SrCa(O2)2 in C2
functional: r²SCAN
density: 3.83 g/cm³
decomposition energy (negative if stable): 13 meV/atom
cohesive energy per atom: 4.64 eV per atom

orthorhombic titanium telluride TiTe5(010) slab in Cmcm
functional: optB86b-vdW
WF: 4.64 eV

TiSb3C8N8H20F24 in P1
functional: HSE06
calculated minimum direct band gap: 2.90 eV

cubic magnesium hafnium oxide Mg6HfO8 in Fm-3m
functional: r²SCAN
density: 4.79 g/cm³
decomposition energy (negative if stable): 120 meV/atom
cohesive energy per atom: 5.64 eV per atom

MoNiP2 in P63/mmc, (10-13) surface
functional: r²SCAN
remark: on (10−13), O next to Mo, H to P
adsorption energy ΔE_ads of H2O dissociated into neighboring fragments, calculated with r2SCAN: -1.38 eV

YNb15C8 in Cm, no spin
functional: r²SCAN
calculated electronic band gap: 0.00 eV

β-NbPd3 in Pmmn
functional: r²SCAN
enthalpy of formation: -0.44 eV per atom

orthorhombic Sc3PN in Pnma
functional: r²SCAN
remark: the magnetic order is undecided
maximum local magnetic moment: 0.15 Bohr magnetons
magnetic polarization J: 0.12 T
modulus of the electron spin polarization P(E_F): 34 %